According to r2SCAN, WGeSi [I4mm] (at p = 6 GPa) has an average volume per atom of 13.8 A^3/atom.
At the rSCAN level, InGa3As4 [Cm] (+0.8% biaxial strain in the (100) plane) shows an average volume per atom of 24.5 A^3/atom.
At the r2SCAN level, TiSn3Se8 [P-3m1] (+2% axial strain in the [1-100] direction) (remark: doubtful: the gap is so narrow that the bands may be crossed or inverted) shows a calculated E_g^dir of 0.354 eV.
At the RPBE level, GaSb [Fm-3m] shows an average volume per atom of 25.7 A^3/atom.
According to r2SCAN, Na2HPO4 [P21] has an average volume per atom of 11.2 A^3/atom.
According to r2SCAN, TiGa3O6 [R3] has a net magnetic moment μ of 0.10 Bohr magnetons per atom.
According to rev-vdW-DF2, Ta2Si3C4Ge [P3m1] has a density of 7.298 g cm⁻³, a mean nearest-neighbour (NN) spacing of 2.000 angstrom, a unit-cell parameter a of 3.100 angstrom, a lattice constant c of 15.50 angstrom and a mean distance between the Ta site and its first-shell neighbors of 2.071 angstrom.
According to PBEsol, WMoO6 [Amm2] (under biaxial strain of -1% in the (001) plane) has a unit-cell parameter a of 7.318 angstrom, a lattice parameter b of 5.432 angstrom, a lattice constant c of 5.574 angstrom, a density of 5.633 g cm⁻³, a mean nearest-neighbour (NN) spacing of 1.783 angstrom and a shortest Mo–X distance (X in the first shell) of 1.733 angstrom.